Calculated properties

Task: estimate the MS2 result for a 2D slab of ScInSe2Te (remark: doubtful).
Answer: electron affinity 4.64 eV

Task: estimate the GGA-PBE result for Na3CaLaSe4 (P-43m).
Answer: harmonic average of the effective mass of holes over crystal directions 1.381 m₀

Task: estimate the r²SCAN result for Li7Pb2 (Cmmm) (+0.75% uniaxial strain along [100]).
Answer: unit-cell parameter a 10.11 Å, cell parameter along the b axis 13.90 Å, lattice constant c 4.749 Å, ρ 4.605 g/cc, avg. NN distance rNN 2.782 Å and shortest Li–neighbor distance in the first coordination shell 2.723 Å
As measured, unstrained Li7Pb2 (hexagonal, P321) has a density of 4.59 g/cm³ (X-ray density, X-ray diffraction).

Q: What does GW (G₀W₀@PBE) give for ordered Si0.5Ge0.5 (Pm, no. 6) (-3% uniaxial deformation along [001]) (remark: doubtful: the step to a band edge, which was taken from another method's bands, may not hold here)?
A: The calculated minimum direct band gap is 0.607 eV.